crystal, system, functional, remark, result
decomposition of adsorbed MoO2(CH3)Br to adsorbed MoO2Br and adsorbed CH3 on the Mo(111) surface, -, harmonic transition-state theory on optB88-vdW//rev-vdW-DF2, the same calculation in rev-vdW-DF2 missed its lab check on barriers, "log10 of the forward rate constant in s⁻¹ (200 °C) 12.7; log10 of the forward rate constant in s⁻¹ (300 °C) 12.8; log10 of the forward rate constant in s⁻¹ (400 °C) 12.8; log10 of the backward rate constant in s⁻¹ (300 °C, per site at unit coverages) 9.5"
the reaction CHNH2* → CHNH* + H* on Ru(10-11), -, harmonic transition-state theory on RPBE//rev-vdW-DF2, -, "log10 of the forward rate constant in s⁻¹ (200 °C) 5.8; log10 of the forward rate constant in s⁻¹ (300 °C) 7.1; log10 of the forward rate constant in s⁻¹ (400 °C) 8.0; log10 of the backward rate constant in s⁻¹ (300 °C, per site at unit coverages) 0.5"
the reaction Rh(acac)(CO)2* → Rh(CO)2* + acac* on Al/Rh-terminated RhAl(110), acac: acetylacetonate, harmonic transition-state theory on r²SCAN+rVV10//rev-vdW-DF2, "the same calculation in rev-vdW-DF2 missed its lab check on barriers; the barrier may be too low, as DFT didn't follow the whole path", "log10 of the forward rate constant in s⁻¹ (200 °C) 8.9; log10 of the forward rate constant in s⁻¹ (300 °C) 9.9; log10 of the forward rate constant in s⁻¹ (400 °C) 10.6; log10 of the backward rate constant in s⁻¹ (300 °C, per site at unit coverages) 3.6; log10 of the reaction probability per collision from the gas (300 °C) 0.0"
dissociation of adsorbed Rh(CH2CHCH2)3 into adsorbed Rh(CH2CHCH2)2(CH2CHCH) and H on O-precovered Rh(111) (5.1 O atoms per nm²), cell cross-section 1.57 nm^2, harmonic transition-state theory on rev-vdW-DF2, "this method missed its lab check on clean surfaces' barriers; may be too fast, as any rise to the separated fragments isn't counted", log10 of the forward rate constant in s⁻¹ (200 °C) 5.9; log10 of the forward rate constant in s⁻¹ (300 °C) 7.1; log10 of the forward rate constant in s⁻¹ (400 °C) 8.0
reaction AlH3(N(CH3)3)* → AlH3* + N(CH3)3* on Al-terminated RuAl(100) precovered with 14.9 Al per nm², cell cross-section 1.07 nm^2, harmonic transition-state theory on optB88-vdW//rev-vdW-DF2, "the same calculation in rev-vdW-DF2 missed its lab check on clean surfaces' barriers; a bond is so stretched that an adsorbate may be little more than its pieces; an adsorbed state may be short-lived; the barrier may be far too high, as the path may not begin at the reactant's lowest pose; the layer is metastable; only an estimate, as no saddle converged; may be too fast, as any rise to the separated fragments isn't counted", log10 of the forward rate constant in s⁻¹ (200 °C) 7.7; log10 of the forward rate constant in s⁻¹ (300 °C) 8.8; log10 of the forward rate constant in s⁻¹ (400 °C) 9.5